compound; space group; system; theory; remark; result
Pt5Se6Te4; P3m1, No. 156; S substituting for Se (site 4 of 6), 1 out of 18; r2SCAN+D3(BJ)-ATM; doubtful: it includes the strain energy of another functional's geometry; ΔE_sub 0.05 eV
D022 tantalum trialuminide; I4/mmm, No. 139; Zn substituting for Ta, 1 out of 9; r2SCAN meta-GGA; -; D(E) averaged from about 0.4 eV below to about 0.4 eV above EF 0.215 states/eV per atom
NiPt2TiZr2Ge3; Imm2, No. 44; -; DFT (PBEsol); -; "direction-averaged hole mass mh (harmonic mean) 0.533 m₀; G_Hill 69.42 GPa; Hill-averaged Young's modulus 181.4 GPa; maximum zone-centre vibrational frequency of the computational cell 284.4 cm^-1; energy of mixing ΔE_mix (reference states: Ti3Pt2NiGe3 and Zr3Pt2NiGe3, both in space group Imm2) 13.49 meV/atom; Hill-averaged Poisson ratio 0.307"
Zn5MgS5Se; Cm, No. 8; neutral Mg on the Zn site (site 3 of 5), 36-site supercell, all Δμ = 0 relative to the elemental phases; DFT-LDA; doubtful: it includes the strain energy of another functional's geometry; energy of formation -1.41 eV
SnAg4Se5; -; film with its surfaces parallel to the (001) planes, ≈8 Å thick, Sn → Zr substitution at the outermost Sn sites; r2SCAN meta-GGA; -; WF 5.38 eV
La4Pd2Sn5; C2/m; -; SOGGA; doubtful: it includes the strain energy of another functional's geometry; formation enthalpy -0.90 eV per atom
Sn3Ge3S4Se8; -; 2D sheet; DFT (PBEsol); -; direction-averaged hole mass mh (harmonic mean) 0.353 m₀
Co6Ga5Ge; Cmmm; -; DFT (PBEsol); -; "D(E) averaged from about 0.4 eV below to about 0.4 eV above EF 0.577 states/eV per atom; spin polarization around the Fermi energy 20.22 %; G_Hill 63.67 GPa; Hill-averaged Young's modulus 172.5 GPa; largest atomic spin magnetic moment 0.378 μB; Hill-averaged Poisson ratio 0.355"
Al2Co3Mo(110) surface; P4/mmm, No. 123; film thickness 9.7 Å; r2SCAN-L; -; D(E) averaged from about 0.2 eV below to about 0.2 eV above EF 0.748 states/eV per atom
Al8CaSr3; Cm, No. 8; neutral Al-site vacancy (site 1 of 4), 36-site supercell, all Δμ = 0 relative to the elemental phases; DFT (PBEsol); -; energy of formation 1.43 eV
RuTlOCl4; -; Te substituting for Cl in a sheet, 1 in 16; optPBE-vdW; doubtful: it includes the strain energy of another functional's geometry; ΔE_sub 1.41 eV
Cd4Se3Te(11-20) surface; R3m, No. 160; film thickness 4.4 Å; r2SCAN meta-GGA; -; electron affinity (EA) 3.59 eV
La2AsTe; P4/mmm; (110) surface, 12.5 Å film; HSE03; -; calculated band gap Eg 0.00 eV
Ti3ZrHfN5; R3m, No. 160; -; MS-PBEl; -; D(E) averaged from about 0.4 eV below to about 0.4 eV above EF 0.373 states/eV per atom
BiAu3Na2RbSb; R3m, No. 160; -; SOGGA11; -; "G_Hill 13.66 GPa; Hill-averaged Young's modulus 33.71 GPa; maximum zone-centre vibrational frequency of the computational cell 176.0 cm^-1; energy of mixing ΔE_mix (reference states: RbNa2Au3Bi2 and RbNa2Au3Sb2, both in space group R-3m) 1.456 meV/atom; Hill-averaged Poisson ratio 0.234; longitudinal sound velocity vl (polycrystalline) 2.286 km/s"
Si3CGe2(11-20) surface; P3m1, No. 156; film thickness 3.6 Å; DFT (PBEsol); -; electron affinity (EA) 4.41 eV
Ni4PdPt3; P4mm, No. 99; Cu substituting for Ni (site 2 of 4), doped with 12.5% copper; DFT (PBEsol); -; "unit-cell parameter a 2.688 Å; cell parameter along the c axis 14.20 Å; ⟨dNN⟩ (dopant site, 12-fold coordination) 2.645 Å; volumetric strain based on volume per atom 0.388 %"
Ru3Co3TiTa; Pm, No. 6; -; SevenNet-0 (machine-learned potential); -; B0 217 GPa
CaSrB4C4; I422, No. 97; -; r2SCAN+rVV10; -; formation enthalpy -0.43 eV per atom
RuScBa2O6; Fm-3m, No. 225; neutral Ba self-interstitial, supercell size: 30 atoms; r2SCANh; "not the ground state; doubtful"; calculated largest energy gap near the Fermi level 0.884 eV
Pt5SSe8Te; P3m1; -; optB88-vdW; -; D(E) averaged from about 0.4 eV below to about 0.4 eV above EF 0.290 states/eV per atom
copper(III) fluoride; P6_322, No. 182; Ag substituting for Cu, 1 out of 6; HSE06 hybrid DFT; doubtful: the k-points may have missed a band edge, or a crossing of bands; calculated largest energy gap near the Fermi level 0.689 eV
PbMgS2; C2/m, No. 12; -; HSE06 hybrid DFT; -; calculated direct band gap 2.525 eV
Hf3Co2Au3; P-62m; -; HSE06 hybrid DFT; -; D(E) averaged from about 0.4 eV below to about 0.4 eV above EF 0.425 states/eV per atom